Q: What does RPBE-D3(0) on r2SCAN+rVV10 geometries give for a single chlorine atom on a suspended graphene membrane with one carbon atom missing (remark: barely checked against measurements)?
A: The deepest-site energy with respect to the adsorbed atom on the undefected layer is -2.18 eV.

Q: What does HSE06-D3(BJ) on r2SCAN+rVV10 geometries give for a single bromine atom on a suspended graphene membrane with one carbon atom missing (remark: r2SCAN+rVV10 missed the one such barrier measured; partly strain, at r2SCAN+rVV10's lattice constant)?
A: The transmission transition-state energy referenced to the adsorbed atom on the undefected layer is 3.51 eV.

Task: estimate the RPBE-D3(0) on r2SCAN+rVV10 geometries result for a single sulfur atom on a suspended graphene membrane with one carbon atom missing (remark: r2SCAN+rVV10 missed the one such barrier measured; partly strain, at r2SCAN+rVV10's lattice constant).
Answer: transmission transition-state energy referenced to the adsorbed atom on the undefected layer -3.30 eV